Calculated properties

According to PBEsol + transition-state theory with r²SCAN vibrations, a self-adsorbed W atom on the (321) plane of body-centred cubic W (bulk-truncated surface) (remark: the same calculation in r2SCAN missed its lab check; a lower path may exist) has a log10 D$_{defect}$ (cm²/s) at 300 °C, ⊥ [-111] of -21.4, a log10 of the surface-layer thickness times mass-transport surface diffusivity, δD_s, in cm³/s at 100 °C, transverse to [-111] of -50.4, a log10 of the surface-layer thickness times mass-transport surface diffusivity, δD_s, in cm³/s at 300 °C, transverse to [-111] of -35.9 and a log10 of the surface-layer thickness times mass-transport surface diffusivity, δD_s, in cm³/s at 400 °C, transverse to [-111] of -31.9.

At the HISS level, a Si dangling bond with two Si back bonds and one O back bond near the Si(001)/Al$_2$O$_3$ interface after Cl addition (d = 0.6 Å into Si, interface 2: lower Si(001)/Al$_2$O$_3$) (remark: one site in one model; the site was built around H, so may be tight; a lower structure may be missing; not checked against measurements) shows a ΔE$_{pass}$ (molecular Cl$_2$ reference, E$_F$ at Si midgap, negative if exothermic) of -2.98 eV and a HCl passivation energy E$_{pass}$ with 1/2 H$_2$ evolved (E$_F$ = E$_v$ + E$_g$/2 of Si, exothermic if negative) of -1.96 eV.

According to DFT (r2SCAN), interstitial C at the asymmetric 61.9° grain boundary (1 -5 5)/(-7 -1 1) (Σ17) in bcc Mo (site ranked 34 of 64 from the most stable by a learned potential, 0.71 solute atoms per nm²) (remark: may depend on the cell's size) has a d$_{min}$(C-Mo) of 1.96 angstrom, a net atomic charge of the C solute from Bader analysis of -1.58 e and an atomic volume of the C solute (Voronoi) of 9.6 Å³.

According to DFT (r2SCAN), a Zn atom (bonded to 4 O; 3.99 Å from the defect) at an O vacancy (charge 0; the missing O was bonded to 4 Zn; nearest metals Zn at 1.5 Å, Zn at 1.5 Å, Zn at 1.8 Å, Ga at 2.9 Å and Zn at 3.0 Å) in amorphous gallium zinc oxide with an atomic Ga:Zn ratio of 1:2 (remark: not checked against measurements; a learned potential made the glass; with the core hole its sign may differ) has an initial-state Zn 1s core-level binding energy shift relative to the Zn average in the defect-free film of -0.52 eV and a Zn 1s binding energy shift without final-state effects, relative to the same atom in the absence of the defect of -0.01 eV.

At the transition-state theory with Eckart tunneling on r²SCAN-D4//ωB97X-D3(BJ) level, the gas-phase reaction Mo(cyclo[CH2CHCHCHCHCHCH])(CO)2 + B(OH)(OSiH3)2 → MoH(cyclo[CH2CHCHCHCHCHCH])(OB(OSiH3)2)(CO)2 (second reactant: a molecular model of boron's hydroxyl; surface modeled: silica) (remark: not checked against measurements) shows a log₁₀ of the second-order rate constant (cm³ molecule⁻¹ s⁻¹) in the infinite-pressure limit at 100 °C of -14.3, a log₁₀ of the second-order rate constant (cm³ molecule⁻¹ s⁻¹) in the infinite-pressure limit at 200 °C of -14.7, a log₁₀ of the second-order rate constant (cm³ molecule⁻¹ s⁻¹) in the infinite-pressure limit at 300 °C of -15.0 and a log₁₀ of the second-order rate constant (cm³ molecule⁻¹ s⁻¹) in the infinite-pressure limit at 400 °C of -15.1.

At the ωB97M-V/SMD//B3LYP-D4 with no outer waters level, the water-solvated [NbOCl(OH)₂(H₂O)₂] complex (distorted octahedral, S = 0) shows a Nb–Cl Wiberg bond index of 0.59, a Nb–oxo Wiberg bond index of 1.88, a minimum Nb–OH Wiberg bond order of 0.83, a maximum Nb–OH Wiberg bond index of 0.90, a smallest Nb–O(water) Wiberg bond index (WBI) of 0.18 and a maximum Nb–OH₂ Wiberg bond index of 0.28.

According to HSE06 on r²SCAN geometries, a Zn atom (bonded to 3 O; to 4 O without the defect; 1.63 Å from the defect) at an O vacancy (charge 0; the missing O was bonded to 2 In and 2 Zn; nearest metals Zn at 1.6 Å, Zn at 1.8 Å, In at 1.9 Å, In at 2.8 Å and Zn at 2.9 Å) in amorphous indium zinc oxide with an atomic In:Zn ratio of 1:3 (remark: such values missed their lab check; a learned potential made the glass) has a C_Q (e²qQ/h) of ⁶⁷Zn of -12.9 MHz.

According to PBEsol ΔSCF on r²SCAN+rVV10 geometries, a C atom (in C2H5S; bonded to 3 H and C) of the adsorbed product of the step OH* + EtSH → SEt* + H2O on amorphous SiO$_2$ with a surface OH density of 4.1 nm⁻² (surface coverage 0.69 nm⁻²) (remark: not checked against measurements; one small patch, and a learned potential made the glass; the surface is metastable, as it has a lower form; the product may have lower forms) has a ΔE$_B$(C 1s) relative to C bonded to 3 H and C in C2H5SH(g) of -0.57 eV.

At the r²SCAN with half a core hole level, an O atom (neighbours Zn at 1.97 Å (which has 4 O), Zn at 2.02 Å (4 O), In at 2.08 Å (5 O), Zn at 2.10 Å (5 O); 2.47 Å from the defect) at an O vacancy (charge +2; the missing O was bonded to 2 In and 2 Zn; nearest metals Zn at 2.1 Å, In at 2.4 Å, In at 2.5 Å, Zn at 2.5 Å and In at 3.2 Å) in amorphous InGaZnO_x (In/Ga/Zn molar ratio 3/1/2) (remark: such values missed their lab check; a learned potential made the glass) shows an O K-edge XAS onset shift vs. the same atom in the defect-free structure of 0.16 eV and a ΔE$_{centroid}$ (O K-edge XAS, relative to the same atom without the defect) of -0.05 eV.

According to RPBE//r²SCAN+rVV10, the reaction Zr(CF3COO)4* → Zr vacancy + Zr(CF3COO)4(g) at a top Zr atom (originally bonded to 6 F) on β-phase ZrF$_4$(100) (1.54 nm² supercell) (remark: not checked against measurements; a state may be metastable) has an E$_{des}$ of the etch product of -0.81 eV.

At the PBEsol on HSE06 geometries level, a vacancy of Mg in MgO [Fm-3m] (charge +2, spin 2, about D4h symmetry, nucleus: Mg with 6 O at 2.06 to 2.13 Å, 2.13 Å from the atom with the most spin, mean of 4 alike) (remark: HSE06, which gave the structure, may spread the hole too far; not a gapped ground state in this method; the isotropic part lacks core polarization) shows a ²⁵Mg Fermi contact term a$_{iso}$ of 0.96 MHz and a ²⁵Mg axial hyperfine parameter b (A∥ = a + 2b) of 0.06 MHz.

According to HSE06 on r²SCAN+rVV10 geometries, wurtzite GaN with La on 4.17% of the cation sites (stress-free, one quasi-random Ga46La2N48 cell, uniform polarization reversal through the layered hexagonal structure) (remark: not checked against measurements) has a ferroelectric switching barrier of 467.9 meV per formula unit.

At the PBEsol (partly with r²SCAN force constants) + T-matrix and Boltzmann transport level, a Si substitutional on Sb in GaSb-I (charge state -1, free-carrier scattering neglected, defect concentration 1 × 10²⁰ cm⁻³) (remark: the same calculation in r2SCAN missed its lab check on dopants that give free carriers; the defect's scattering is probably a little low; the host's gap nearly or wholly closes in this functional) shows a lattice contribution to thermal conductivity at 300 K including boundary scattering with L$_b$ = 20 nm of 3.51 W m⁻¹ K⁻¹, a lattice contribution to thermal conductivity at 300 K including boundary scattering with L$_b$ = 100 nm of 7.33 W m⁻¹ K⁻¹ and a lattice contribution to thermal conductivity at 300 K including boundary scattering with L$_b$ = 1000 nm of 14.5 W m⁻¹ K⁻¹.

According to DFT (r2SCAN), a Ga atom (bonded to 4 O; 3.41 Å from the defect) at an O vacancy holding one H (charge -1; as H on metal; the missing O was bonded to 2 In, 1 Ga and 1 Zn; nearest metals Zn at 1.9 Å, Ga at 2.0 Å, In at 2.6 Å, In at 2.8 Å and Ga at 3.2 Å) in low-density a-InGaZnO$_4$ model with ρ = 5.53 g·cm⁻³ (remark: not checked against measurements; a learned potential made the glass; metals trap two of the electrons, and in HSE06 such forms are almost never as stable as charge +1; without the cell's charged background, about 0.2 eV higher per unit of positive charge; with the core hole its sign may differ) has an initial-state Ga 1s core-level binding energy shift relative to the Ga average in the defect-free film of -0.06 eV and a Ga 1s binding energy shift without final-state effects, relative to the same atom in the absence of the defect of -0.21 eV.

According to B2GP-PLYP-D3(BJ)//ωB97X-D3(BJ), the gas-phase dissociation Sn(tBu)(NMe2) → Sn(tBu) + NMe2 (remark: not checked against measurements) has a bond dissociation energy at 0 K of 2.72 eV.

At the one-shot HSE06 on r²SCAN+rVV10 orbitals and geometries level, an unsupported (-111) nanosheet comprising 5 cationic layers of m-ZrO$_2$ (P21/c) (biaxial strain ε = +3%, bare surfaces) (remark: not checked against measurements; the k-mesh can miss a band edge) shows an electron affinity (EA) based on the bulk conduction band edge, averaged over the top and bottom surfaces of 2.29 eV.

At the vdW-DF2 level, COS on unpassivated, bare Co(0001) (coverage 1.19 per nm², reacted: split into CO (on Co) and S (on Co), 1 S-C bond opened) (remark: the same calculation in r2SCAN+rVV10 missed its lab check; other products may be lower) shows a reactive adsorption energy relative to the gas-phase molecule (negative = exothermic) of -2.19 eV.

At the scalar-relativistic LDA level, the Mg + Cd system (two neutral atoms in free space) (lowest-energy state found, classical scattering from the repulsive branch, as a function of c.m. collision energy) (remark: not checked against measurements) shows a diffusion cross section at 100 eV of 3.67 Å², a diffusion cross section at 300 eV of 2.20 Å², a diffusion cross section at 1000 eV of 1.08 Å² and a diffusion cross section at 3000 eV of 0.516 Å².

According to one-shot HSE06 on r²SCAN+rVV10 orbitals and geometries, a freestanding (112)-oriented tetragonal Hf$_{0.5}$Zr$_{0.5}$O$_2$ (P42/nmc) thin film with a thickness of 8 cation layers (indexing cell: 3.6 × 3.6 × 5.2 Å, cation order: alternating Hf/Zr planes, NH$_3$ coverage: 3 per 37 Å² cell on each face) (remark: not checked against measurements; it may have no barrier to the lower form; some molecules are loosely bound and turn easily; sensitive to the arrangement of H; only metastable; the k-mesh can miss a band edge) has an ionization energy averaged over both surfaces of 5.57 eV, a χ (mean of both faces) of 0.85 eV and a calculated band gap (counting any surface states) of 4.71 eV.

According to r²SCAN + Boltzmann transport, ZrNi2Si2 [I4/mmm] (remark: this method missed its lab check) has a ρ$_a$(295 K), phonon-limited of 15.8 μΩ cm, an electron-phonon resistivity at 295 K along [001] of 8.58 μΩ cm and a phonon-limited electrical resistivity at 295 K, averaged over directions of 12.4 μΩ cm.

At the r²SCAN + T-matrix and Boltzmann transport level, a Li substitutional on Si in β-Si$_3$N$_4$ (q = -3, defect density 1×10²⁰ cm⁻³, without phonon-carrier scattering, orientational average) (remark: this method missed its lab check on dopants that give free carriers; this method makes the pure crystal's conductivity far too high) shows a lattice thermal conductivity at 300 K with defect scattering from the mass difference only of 176 W m⁻¹ K⁻¹.

At the B3LYP-D4/C-PCM level, the fourth intermediate in the aqueous cleavage of the Si-N bond of Si(NH2)2(OH)-NHSiH3 (a cluster model of silicon nitride) by water (helped by H2PO4⁻) (3 further explicit waters, etchant at 1 mol/L, associative path; at this point: adduct) shows a Si–N distance to the leaving group of 1.799 angstrom.

At the r²SCAN ΔSCF on r²SCAN+rVV10 geometries level, an F atom (bonded to Si of the surface; one of 2 alike) of reacted F2 (split into 2 × F (on Si)) on Si(100)-(2×1), with one H on each dimer atom (coverage 0.85 per nm²) (remark: not checked against measurements; other products may be lower) shows a F 1s BE shift (reference: F attached to F in F$_2$ vapor) of -6.03 eV, an initial-state contribution to the F 1s core-level shift relative to F bonded to F in gas-phase F$_2$ of -3.00 eV and a final-state contribution ΔE$_{final}$ to the F 1s BE shift from F bonded to a neighboring F in gaseous F$_2$ of -3.03 eV.

At the ωB97X-D3(BJ) level, gaseous AsO2I⁺ (doublet, cation of: iododioxoarsenic) shows an E$_{ZPE}$ of 0.165 eV.